When an O atom (neighbours Zn at 1.84 Å (which has 3 O), Zn at 1.90 Å (4 O), In at 2.07 Å (6 O)) in reduced-density amorphous InGaZnO$_4$ (ρ = 4.75 g cm⁻³) (defect-free quenched configuration #3, spectral broadening 1 eV, measured ZnO peak used as the energy calibration standard) is calculated with LAK with a full core hole on r2SCAN geometries (remark: not checked against measurements; a learned potential made the glass), the O K-edge absorption cross section at the 1st of 3 peaks is 1.15 Mb, the O K-edge XANES peak height (absolute cross section, 2nd of 3 peaks) is 0.66 Mb and the O K-edge XANES peak cross-section (peak 3 of 3) is 0.58 Mb.